| Compound | Space group | Case | Functional | Remark | Result |
|---|---|---|---|---|---|
| neutral Ti atom interacting with a neutral Se atom in vacuum | - | lowest-energy state found, μ > 0 for Se(δ+) polarity | scalar-relativistic r²SCAN | - | μ at 0.6 Å separation -3.94 D; μ at 0.7 Å separation -3.65 D; μ at 0.8 Å separation -2.98 D; μ at 0.9 Å separation -2.27 D; μ at 1 Å separation 0.18 D; μ at 1.1 Å separation -0.23 D |
| a-InGaZnO4 (low density, 5.24 g/cc) | - | Zn atom (bonded to 5 O; 3.65 Å from the defect) at an O vacancy (charge 0; the missing O was bonded to 2 Ga and 2 Zn; nearest metals Ga at 1.5 Å, Ga at 1.6 Å, Zn at 2.5 Å, Zn at 3.3 Å and Zn at 3.6 Å) | LAK on r²SCAN geometries | such values missed their lab check; a learned potential made the glass | ⁶⁷Zn quadrupole coupling C_Q (eQV_zz/h) 8.7 MHz |
| gas-phase ion-pair formation e⁻ + aniline → C6H6N⁺ (SMILES [NH]c1ccccc1) + H⁻ + e⁻ | - | - | r²SCAN-D4//ωB97X-D3(BJ) | not checked against measurements | thermodynamic threshold energy at 0 K 11.17 eV |
| free-standing HfO2 slab (parent phase: monoclinic P21/c, orientation: (001), cation layers: 6) | - | 2×1 cell, bare, doped with 2 Y for Hf and 1 O vacancy per 53 Å² cell, dopants in the second cation layer | one-shot HSE06 on r²SCAN+rVV10 orbitals and geometries | not checked against measurements; includes a move of the O vacancy to the surface; the k-mesh can miss a band edge | ionisation energy I for the face near the dopant sites 7.06 eV; far-side ionization potential (IP) 8.18 eV; electron affinity χ on the dopant side 2.48 eV; electron affinity (EA) at the face farther from the dopants 3.61 eV; calculated band gap (counting any surface states) 4.57 eV |
| H–Si(100)(2×1) with one Si–H bond per dimer atom | - | C atom (in C7H10Ru; bonded to 3 C and Ru) of the adsorbed product of the step Si-H* + Ru(EtCp)(dmpd) → Si-Ru(EtCp)* + Hdmpd (dmpd = 2,4-dimethylpentadienyl), coverage 0.85 × 10¹⁴ cm⁻² | HSE06 ΔSCF on r²SCAN+rVV10 geometries | its lab check passed, but had no case like this; the product may have lower forms; less sure, as electrons probably drifted into a level that the hole pulls down | binding energy E_b of the carbon 1s level with respect to the vacuum level of the surface without adsorbates (calibrated to one measured line) 289.91 eV |
| CHCCCH* on Si-terminated IrSi(011) (setting with b < a < c) | - | - | rev-vdW-DF2 | - | minimum adsorbate–surface C–Si distance 1.85 angstrom; minimum adsorbate–surface C–Ir distance 2.09 angstrom; largest C-H bond length inside the adsorbate 1.10 angstrom; max. C-C bond length (adsorbate) 1.39 angstrom |
| ZrO2 in the tetragonal P42/nmc phase with 3.12% lanthanum and 3.12% niobium substitution on the cation sublattice | - | σ = 0, single SQS configuration, Zr30LaNbO64 | r²SCAN+rVV10 | - | average AIM (Bader) charge of La 2.15 e; average AIM (Bader) charge of Zr 2.70 e; average AIM (Bader) charge of Nb 2.83 e; average AIM (Bader) charge of O -1.34 e |
| (101) surface of α-cristobalite SiO2 with 4.9 Q³ silanols/nm² | - | gain peak (mostly the Hf-H stretch of HfH bonded to five C, N and O) in the infrared difference spectrum (after less before, reacting groups only, field normal to the surface, 20 cm-1 line width) of the step O-Hf(C5H5)(NMe2)2* → O-HfH(C5H5)(NMe2)* + MeN=CH2 (earlier: HfCp(NMe2)3 binds at O-H and loses NMe2 as HNMe2), cell area 1.6 nm² | r²SCAN+rVV10 | such values missed their lab check in r2SCAN+rVV10; the product may have lower forms | ν̃_harm 1558 cm⁻¹ |
| elemental ruthenium | P6_3/mmc | C atoms dispersed at random in the lattice interstices, defect-to-lattice-site ratio 12.0:100 | DFT (PBEsol) | - | atomic RMSD from ideal lattice sites 0.12 angstrom; largest principal strain against the perfect crystal at equal volume (in any cell, uncertain by up to 2 points) 1.2 %; average interstitial–Ru coordination number 6 |
| bare alpha-Al2O3 (0001) | - | O atom (bonded to H and O, and to Al of the surface) of intact adsorbed H2O2, coverage 0.73 × 10¹⁴ cm⁻² | HSE06 ΔSCF on r²SCAN+rVV10 geometries | not checked against measurements; less sure, as electrons probably drifted into a level that the hole pulls down | O 1s CLS vs. gaseous H2O2 (O site bonded to H and O) -0.02 eV |
| reaction Mo(CH2CHCH2)Cp(CO)2* + O* → Mo(cyclo[CCHCHCHCH])(CH2CHCH2)(CO)2* + OH* on Mo(110) | - | - | harmonic transition-state theory on rev-vdW-DF2 | this method missed its lab check on barriers | log10 of the forward rate constant in site⁻¹ s⁻¹ at 200 °C and unit coverages -3.5; log10 of the forward rate constant in site⁻¹ s⁻¹ at 300 °C and unit coverages -0.7; log10 of the forward rate constant in site⁻¹ s⁻¹ at 400 °C and unit coverages 1.3; log10 of the reverse rate coefficient in s⁻¹ per surface site at 300 °C, for unit coverages of the reacting species 2.0 |
| a-In-Zn-O (cation ratio In:Zn = 1:5) | - | O atom (bonded to 1 In and 2 Zn; to 1 In and 3 Zn without the defect; 2.92 Å from the defect) at an O vacancy holding two H (charge +2; as one H on metal and a hydroxyl; the missing O was bonded to 1 In and 3 Zn; nearest metals Zn at 1.9 Å, Zn at 2.2 Å, In at 2.3 Å, Zn at 2.8 Å and Zn at 3.1 Å) | r2SCAN meta-GGA | such values missed their lab check; a learned potential made the glass | electric quadrupole coupling constant C_Q of the O-17 nucleus 3.83 MHz; EFG asymmetry parameter η 0.43 |